Simulation summary

When C17H20AlNS (P-1) is calculated with r²SCAN+rVV10, the per-atom electron population of the occupied C(2p) states is 3.0, the band center ε_2p − E$_{VBM}$ of occupied C states is -4.17 eV, the per-atom electron population of the occupied S(3p) states is 3.7 and the band center ε_3p − E$_{VBM}$ of occupied S states is -3.73 eV. When Y$_5$SbS$_5$ (C2/m, no. 12) is calculated with r²SCAN+rVV10, the per-atom electron population of the occupied Y(4d) states is 2.0, the per-atom electron population of the occupied Sb(5s) states is 1.4, the barycentre of the filled part of the Sb 5s band referenced to the Fermi energy is -10.33 eV, the per-atom electron population of the occupied Sb(5p) states is 3.8, the barycentre of the filled part of the Sb 5p band referenced to the Fermi energy is -3.23 eV and the per-atom electron population of the occupied S(3p) states is 4.7. We ran r²SCAN+rVV10 on C$_{16}$H$_{12}$BrNO$_3$ (P2$_1$, no. 4) and found that its per-atom electron population of the occupied N(2p) states is 3.9, its band center ε_2p − E$_{VBM}$ of occupied N states is -5.31 eV, its per-atom electron population of the occupied Br(4p) states is 5.0 and its band center ε_4p − E$_{VBM}$ of occupied Br states is -2.24 eV. When Sc$_2$Zr$_3$Ge$_4$ (P2$_1$/c, no. 14) is calculated with r²SCAN, the per-atom electron population of the occupied Ge(4p) states is 3.1 and the barycentre of the filled part of the Ge 4p band referenced to the Fermi energy is -2.68 eV.